Compound	System	Functional	Remark	Result
amorphous SiO2 with 1.4 × 10¹⁴ free OH groups/cm²	etch step (*O)2SiF2 + HF(g) + H2O(g) → (*O)SiF3 + *OH + H2O(g) (HF breaking the Si-O back bond, with H2O as the proton's relay; once the site has reacted with 1 HF), at the Si that starts bonded to F at 1.58, F at 1.58, O at 1.59 and O at 1.61 Å, whose 1.61 Å bond breaks, 1.45 nm² cell	RPBE//r²SCAN+rVV10	not checked against measurements; one patch of a glass that a learned potential made; one site of one small amorphous model; other bonds change too; the surface is metastable, as it has a lower form	reaction energy from separated reactants to separated products -0.67 eV; desorption energy E_des of the volatile product 0.13 eV
monolayer SnSe2 on a polar monolayer of α-In2Se3-type Al2Se3	1×1 on 1×1 cells, the polar layer strained to fit, as the polar layer's dipole switches from away from SnSe2 to toward it	r²SCAN+rVV10	not checked against measurements; rough, as the gap is nearly or fully closed	ΔE 0.42 meV Å⁻²; change in the electrostatic potential jump across the slab (upper minus lower vacuum) 3.685 V; change in the SnSe2 valence band edge measured from the polar layer's valence band edge -1.811 eV; conduction-band offset shift Δ[Ec(SnSe2) − Ec(polar layer)] -1.747 eV; atom-averaged electrostatic potential shift, SnSe2 minus polar layer 1.798 V
amorphous mixed oxide of indium, gallium and zinc in the atomic proportions 3:2:1	O atom (bonded to 1 In, 1 Ga and 2 Zn; 3.32 Å from the defect) at interstitial H (charge -1; as H on metal; nearest metals In at 1.8 Å, Ga at 2.5 Å, Zn at 2.7 Å, In at 3.0 Å and Ga at 3.1 Å)	HSE06 on r²SCAN geometries	such values missed their lab check; a learned potential made the glass; usually not the lowest form at this charge	C_Q(¹⁷O) 3.08 MHz
interstitial O in amorphous In-Ga-Zn-O with an In:Ga:Zn atomic ratio of 2:1:2	at a site where it rests at charge 0 as a peroxide ion, with O bonded to Ga at 1.88 Å, In at 2.24 Å, and O bonded to In at 2.19 Å, In at 2.24 Å	HSE06	a learned potential made the glass; not checked against measurements, and a related check on crystals missed; the RPA puts such levels lower in energy; one site in one model; includes a lasting rearrangement of the glass	(0/2-) thermodynamic transition level below the conduction band edge 0.81 eV
oxidation of the Ga–P bond in the GaP cluster model Ga(OH)2(H2O)-PH2 by H2O2 in aqueous solution	2 further explicit waters, etchant at 1 mol/L, multistep oxidation	ωB97M-V/SMD//B3LYP-D4	this method missed its lab check; includes the metal's uptake of water; the metal may hold too few waters	Eel(reactant complex) − Eel(separated reactants) -69.4 kJ mol⁻¹; electronic energy of TS1 (Ga–O bond formation and 2 H transfers) relative to the separated reactants -5.6 kJ mol⁻¹; first-intermediate electronic energy (after the metal binds a new group other than water, before bond cleavage) referenced to the reactants at infinite separation -58.5 kJ mol⁻¹; electronic energy of TS2 (2 H transfers) relative to the separated reactants 27.4 kJ mol⁻¹; electronic energy of the second reaction intermediate referenced to the free reactants (before bond cleavage, metal bearing a new non-water ligand) -39.2 kJ mol⁻¹; electronic energy of the post-reactive complex measured from the reactants at infinite separation -395.0 kJ mol⁻¹
surface reaction Hf(NH3)I3_ads → Hf(NH2)I3_ads + H_ads on HfN(100), Hf/N termination	-	RPBE//rev-vdW-DF2	the barrier may be too low, as DFT didn't follow the whole path	activation energy from the adsorbed reactant 0.42 eV
amorphous InGaZnO4 (cooled at 3 K/ps)	Zn atom (bonded to 4 O; 2.72 Å from the defect) at an O vacancy with one H 3.7 Å away (charge -1; as H on metal; the missing O was bonded to 1 In, 1 Ga and 2 Zn; the metals nearest to the vacant site are Ga at 1.2 Å, Ga at 1.7 Å, Ga at 2.8 Å, Zn at 3.0 Å and In at 3.3 Å)	LAK on r²SCAN geometries	such values missed their lab check; a learned potential made the glass; it may ionize in a larger cell; metals trap two of the electrons, and in HSE06 such forms are almost never as stable as charge +1; the sign means little, as η is near 1	electric quadrupole interaction constant C_Q(⁶⁷Zn) 19.8 MHz
monoclinic HfO2, space group P21/c, doped with lutetium (6.25% of cation sites) and containing 1.56% compensating oxygen vacancies	clamped to the polar phase's (001) plane at +2% biaxial strain, in its own lowest orientation, one quasi-random Hf30Lu2O63 cell	PBEsol	not checked against measurements	mean static k value at fixed strain 17.9; out-of-plane static dielectric constant at constant strain, long and twofold axes lying in the film plane 20.3; ⟨ε∞⟩ 4.87; smallest principal static relative permittivity, strain-clamped 15.2; middle principal static relative permittivity at fixed strain 18.1; largest principal static dielectric constant at fixed strain 20.3
the reaction PH* → H* + P* on Pt(111)	-	rev-vdW-DF2	this method missed its lab check; the saddle is mainly another motion than the bond's breaking	activation energy from the adsorbed reactant 0.52 eV
adsorbate-free Cu(100) surface	ordered monolayer of the amine C10H6F17N (R-NH2 → RNH2*, R = 1H,1H,2H,2H-perfluorodecyl), 2.25 molecules per nm², 1 per cell	rev-vdW-DF2	this kind of calculation missed its lab check; such changes were mostly too negative	Φ_coated − Φ_uncoated -0.98 eV
rhombohedral BTO	scandium incorporated on the barium sublattice, with the pure elements as reservoirs	r²SCAN with HSE06 band edges	not checked against measurements	energy of defect formation with the Fermi level at the gap centre -0.47 eV; favoured charge state with the Fermi energy at the middle of the band gap 1 e
fluorine-terminated bixbyite-type Y2O3(111) with a F surface density of 3.1 nm⁻²	ligand transfer F* + SiHCl(CH3)2 → Cl* + SiHF(CH3)2, which hands Cl to a top Y atom (originally bonded to 3 O and 3 F), 1.94 nm² cell	transition-state theory on rev-vdW-DF2//r²SCAN+rVV10	r2SCAN+rVV10 missed its lab check on barriers	lg(r/s⁻¹) per free surface site at 150 °C, starting from the gas at a pressure of 1 Torr -6.0; lg(r/s⁻¹) per free surface site at 250 °C, starting from the gas at a pressure of 1 Torr -4.7; lg(r/s⁻¹) per free surface site at 350 °C, starting from the gas at a pressure of 1 Torr -3.8